First-principles data

formula; method; result
film of CoPt(100) (P4/mmm) on ZrO2(100) (P4_2/nmc); r²SCAN+rVV10; "minimum interfacial distance 1.93 Å; interface dipole Δ 1.09 eV"
film of ZrC(100) (Fm-3m) on PdGa(100) (P2_13); r²SCAN+rVV10; "work of separation (WoS) 2.59 J m⁻²; minimum interfacial distance 2.08 Å; contact potential difference Φ(ZrC) − Φ(PdGa) -0.335 eV"
MgB2Se6 bilayer; r²SCAN+rVV10; "normal stiffness 47.8 GPa/nm; shear stiffness 8.05 GPa/nm; vertical distance between the layers' facing surface atoms 2.42 Å"
interface of CdTe with Hg0.1875Zn0.125Cd0.6875Te on a (001) CdTe substrate; HSE06+SOC; "CBO (Hg0.1875Zn0.125Cd0.6875Te relative to CdTe) -0.206 eV; VBO (CdTe relative to Hg0.1875Zn0.125Cd0.6875Te) -0.125 eV; calculated E_g(CdTe) 1.27 eV; calculated E_g(Hg0.1875Zn0.125Cd0.6875Te) 0.936 eV"